DFT results

Si2N2O in Cmc21, P on Si's site, net spin 1 μB at charge -2 and 0 μB at charge -3, in a metastable form at charge -2
functional: HISS + one-dimensional multiphonon theory with HSE06 coupling
remark: it has rearranged away from the named sites; one charge is never the lowest (negative U); other routes probably dominate; the repulsion is overstated; such values missed their lab check badly, and real capture can be far faster
direct multiphonon capture cross-section at 300 K (electron capture at charge -2): 4.9e-23 cm²

SiMe4 adsorbed on amorphous Al2O3 with 7.2 F per nm², coverage 0.90 per nm², intact
functional: r2SCAN+rVV10
remark: not checked against measurements; one small patch, and a learned potential made the glass; the surface is metastable, as it has a lower form
adsorption energy (negative if bound): -0.59 eV

splitting of adsorbed AlI$_3$ into adsorbed AlI$_2$ and one iodine adatom on the Al-terminated (001) face of theta-phase CuAl$_2$ precovered with chlorine at an areal density of 8.2 atoms/nm², 1.46 nm² surface supercell
functional: RPBE//rev-vdW-DF2
remark: the surface itself rearranges; the layer rearranges into a higher form than its reference, and a lower one may exist; the reactant is unbound in this method, so this means little
activation barrier from the adsorbed reactant: 1.01 eV

zircon-type hafnium silicate, nitrogen–aluminum complex (N$_{\mathrm{O}}$–Al$_{\mathrm{Si}}$), charge +3, spin 1/2, about C1 symmetry, nucleus: O with 1 Si at 1.63 Å and 2 Hf at 2.14 to 2.22 Å, 3.14 Å from the atom with the most spin
functional: HSE06 hybrid DFT
principal ¹⁷O hyperfine value (smallest in size): -0.32 MHz
principal ¹⁷O hyperfine value (middle in size): -0.38 MHz
principal ¹⁷O hyperfine value (largest in size): -3.37 MHz
core-polarization part of the isotropic ¹⁷O hyperfine coupling: 0.64 MHz

isolated slab with 6 metal-atom layers built from bulk ferroelectric Pca21 ZrO$_2$ in the (010) orientation, polarization along c, H$_2$O adsorbed on both sides, 4 per side per 27 Å² surface cell
functional: one-shot HSE06 on r2SCAN+rVV10 orbitals and geometries
remark: not checked against measurements; some molecules are loosely bound and turn easily; sensitive to the arrangement of H; the k-mesh can miss a band edge
ionisation energy (mean of both faces): 8.65 eV
electron affinity (mean of both faces): 2.90 eV

the reaction Mo(CH2CHCHCH2)3* → Mo(CH2CHCHCH2)2(CH2CHCCH2)* + H* on Mo(110)
functional: rev-vdW-DF2
remark: the barrier may be far too high, as the path may not begin at the reactant's lowest pose
zero-point correction to the forward barrier: -0.18 eV

wurtzite GaN in P63mc, In on Ga's site next to interstitial N, net spin 1 μB at charge 0 and 0 μB at charge -1
functional: HSE06 + one-dimensional multiphonon theory
remark: the pair isn't bound at some charges; other routes probably dominate; such values missed their lab check badly, and real capture can be far faster
direct multiphonon capture cross-section at 300 K (hole capture at charge -1): 4.5e-24 cm²
direct multiphonon capture cross-section at 450 K (hole capture at charge -1): 4.4e-23 cm²
direct multiphonon capture coefficient at 300 K (hole capture at charge -1): 4.6e-17 cm³/s
activation energy of the capture cross-section near 300 K (hole capture at charge -1): 0.12 eV

the reaction SiClI* → SiI* + Cl* on Si/Ti-terminated Ti5Si3(0001)
functional: optB88-vdW//rev-vdW-DF2
remark: not checked against measurements; the program warned about an electronic state
reaction energy (each species adsorbed separately): -0.92 eV

Si DB (Si2O≡Si•) near the Si(001)/nitrided SiO$_2$/HfO$_2$ interface, 0.4 Å into the Si from interface 1, the upper (001) face of Si against SiO2, total charge 0, reaction: Si• + H2 → Si-H + H
functional: HISS
remark: one path at one site in one model; the same calculation in HSE06 missed its lab check
reaction energy from separated reactants to separated products: 0.82 eV

Rh(cod) adsorbed on Rh(100), cod: 1,5-cyclooctadiene
functional: rev-vdW-DF2
shortest bond from adsorbate Rh to surface Rh: 2.61 Å
longest Rh-C bond length within the adsorbate: 2.20 Å
longest C-C bond length within the adsorbate: 1.54 Å

interstitial O near the interface of Al2O3 on cation-terminated In0.5Ga0.5As(001), 0.7 Å into the In0.5Ga0.5As from interface 2, the lower cation-terminated (001) face of In0.5Ga0.5As against Al2O3, bonded to 1 As + 1 In at charge +2, bonded to 1 Al + 1 Ga + 1 In at charge -2
functional: HSE06 hybrid DFT
remark: one site in one model
net spin moment (charge state 0): 0.00 μB
length of the O atom's shortest bond, to As (charge state 0): 1.757 Å
intrinsic atomic orbital (IAO) charge of the O atom (charge state 0): -0.82 e

monoclinic HfO$_2$($\bar{1}$11) after fluorination to a coverage of 18.3 F/nm², one impact of a neutral 25 eV Kr atom, normal incidence at 0 K, aimed 0.1 Å off the highest Hf, the path missing an F 1.8 Å above the top by 0.54 Å and a top-level Hf by 0.10 Å
functional: r2SCAN+rVV10 on r2SCAN geometries
remark: not checked against measurements; one trajectory, not a mean
lasting energy change (of the relaxed slab and whatever left it, at rest, over the untouched slab and the free projectile): 1.25 eV

(2×1)-reconstructed Si(100) surface with each dimer atom capped by a single H, band of the Si-H stretch of SiH bonded to three Si (5 modes per cell) at the reacting site before the step Si-H* + MoOCl4 → Si-MoOCl3* + HCl, 1.2 nm² supercell
functional: rev-vdW-DF2
harmonic wavenumber (intensity-weighted mean): 2082 cm-1

(2×1)-reconstructed Ge(100) surface with each dimer atom capped by a single H, band of the antisymmetric deformation of CH3 bonded to C (2 modes per cell) at the reacting site after the step Ge-H* + Hf(NEtMe)4 → Ge-NEtMe* + HfH(NEtMe)3, 1.3 nm² supercell
functional: r2SCAN+rVV10
remark: the product may have lower forms
share of the named motion in the band: 74 %

InAlP2 (P-4m2) with C on 12.5% of the In sites (1.4×10²¹ cm⁻³), ordered alloy, periodic array of neutral dopants, at the undoped r2SCAN lattice, site symmetry m, no spin-orbit coupling
functional: HSE06 on r2SCAN geometries
remark: not checked against measurements; another form is close in energy, and other methods may prefer it
calculated mean energy of the minority-spin impurity band in the gap (above the valence band edge): 1.71 eV
calculated bottom of the minority-spin impurity band in the gap (above the valence band edge): 1.38 eV
calculated top of the minority-spin impurity band in the gap (above the valence band edge): 1.80 eV
filling of the minority-spin impurity band in the gap: 0.0 %
share on C of the minority-spin impurity band in the gap: 33 %
share on C's neighbors of the minority-spin impurity band in the gap: 20 %

vacuum-separated HfO$_2$ (001) slab containing 6 cation layers and constructed from the monoclinic structure (space group P21/c), (2×1) surface supercell, unpassivated, 1 Nb_Hf + 1 N_O per 53 Å², dopants in the top cation layer
functional: r2SCAN+rVV10
remark: not checked against measurements
shortest distance from Nb to N: 1.90 Å
mean change in the bond vectors far from the dopants: 0.02 Å

bixbyite indium oxide in Ia$\bar{3}$, tellurium substituting for oxygen, total spin moment of 1 μB in the +5 charge state and 0 μB in the +4 charge state
functional: HSE06 hybrid DFT
remark: one charge is never the lowest (negative U); it has rearranged away from the named sites; an unsure charge correction; the host also self-traps holes; such barriers missed their lab check, and real ones can be far lower
classical capture barrier from the configuration-coordinate curves (hole capture at charge +4): 0.04 eV
Marcus capture barrier (hole capture at charge +4): 0.04 eV

bare Cu(100) surface, ordered monolayer of the phosphonic acid C11H26NO3P (R-PO(OH)2 → RPO3H* + ½ H2, R = 11-aminoundecyl), grafting density 3.94 molecules/nm², 1 per simulation cell
functional: rev-vdW-DF2
remark: not checked against measurements
reaction energy per molecule (from the uncoated surface and the gas, negative if favourable): -2.55 eV
reaction energy per area (from the uncoated surface and the gas, negative if favourable): -10.0 eV/nm²
work function of the uncoated surface: 4.84 eV

reactant complex of the gas-phase protolysis TaH2Cp2F + HF → TaHCp2F2 + H2, multiplicity = 1
functional: ωB97X-D3(BJ)
Ta-H distance (bond that the reaction breaks): 1.76 Å
Ta-H Mayer bond order (bond that the reaction breaks): 0.92
H-F distance (bond that the reaction breaks): 0.96 Å
H-F Mayer bond order (bond that the reaction breaks): 0.86
Ta-F distance (bond that the reaction forms): 3.86 Å
Ta-F Mayer bond order (bond that the reaction forms): 0.04

near-interfacial H_i defect in an a-La$_2$O$_3$/a-HfO$_2$ stack, 0.1 Å deep in the amorphous La$_2$O$_3$ measured from interface #1, number of bonds: 1 to O for charge +1 e, 1 to Hf and 2 to La for charge -1 e
functional: r2SCAN meta-GGA
remark: one site in one model; a metastable level in HSE06; the H stays a proton, with its electrons on the stack's own atoms; the same calculation in HSE06 missed its lab check
transition level above valence band of amorphous La2O3 (+1/0): 3.49 eV
transition level above valence band of amorphous La2O3 (0/-1): 1.37 eV

SiO$_2$ on polar-face GaN, O atom (bonded to 1 H at 0.97 Å, 1 Si at 1.69 Å and 1 Ga at 1.95 Å; bonded to the added H; 2.9 Å into the amorphous SiO2 from the interface at the N face (000-1) of GaN) at interstitial H (charge +1; 3.4 Å into the amorphous SiO2 from the interface at the N face (000-1) of GaN) in a stack
functional: r2SCAN ΔSCF on HSE06 geometries
remark: atoms' shifts narrowly missed their lab check; one small model of the interface
core-level O 1s binding-energy shift (relative to the same atom without the defect): 3.82 eV

wurtzite-type Zn$_{0.67}$Mg$_{0.33}$O containing 8.33 at.% substitutional selenium on an anion basis, zero stress, one Zn$_{32}$Mg$_{16}$O$_{44}$Se$_4$ SQS supercell, best unconstrained minimum-energy path found for switching 48 f.u.
functional: GGA-PBEsol
remark: not checked against measurements
switching barrier: 47.1 meV per formula unit

BP (boron phosphide) in F$\bar{4}$3m, cleavage along the (110) plane, boron and phosphorus in the top layer of each fracture surface, split between planes spaced 1.60 Å apart
functional: r2SCAN meta-GGA
remark: on a k-mesh that may miss the band edges
calculated band gap (at a rigid opening of 0.15 Å): 1.39 eV
calculated band gap (at a rigid opening of 0.3 Å): 1.33 eV
calculated band gap (at a rigid opening of 0.45 Å): 1.21 eV
calculated band gap (at a rigid opening of 0.6 Å): 1.00 eV
calculated band gap (at a rigid opening of 0.8 Å): 0.71 eV
calculated band gap (at a rigid opening of 1.05 Å): 0.44 eV

Be/Hf co-substituted GaN in the layered hexagonal phase, kept flat, with cation-site fractions of 16.7% and 16.7%, respectively, cell and ions relaxed to zero stress, single Ga$_{32}$Be$_8$Hf$_8$N$_{48}$ SQS cell
functional: r2SCAN+rVV10
effective coordination number of N: 3.3
mean bond length of N: 1.917 Å